| crystal | space group | case | theory | remark | result |
|---|---|---|---|---|---|
| Ba3HfO5 | I4/mcm | (3 0 1) facet | r²SCAN | may be polar | surface energy σ 0.63 J m⁻² |
| LaHfTaO6 | Pmc21 | - | r²SCAN | - | net magnetic moment μ 0.00 μB/atom |
| Ca4Zn2As2Te3 | P-3m1 | - | r2SCAN+rVV10 | - | bulk modulus B0 50 GPa |
| PbHf3Si4O16 | P-4m2 | (110) surface | r2SCAN+rVV10 | - | surface energy σ 1.59 J m⁻² |
| MgNiHfTi3O10 | P2/m | - | HSE06 | - | V/N 11.7 Å^3/atom |
| Cu3Zr8N8S6 | R-3m | (0001) facet | r²SCAN | - | WF 5.09 eV |
| spinel ZnIn2O4 | Fd-3m | (210) surface | r²SCAN | - | surface energy σ 1.34 J m⁻² |
| LaLuSe3 | Cmcm | start: r²SCAN | GW (G₀W₀@r2SCAN) | - | calculated energy band gap 1.61 eV |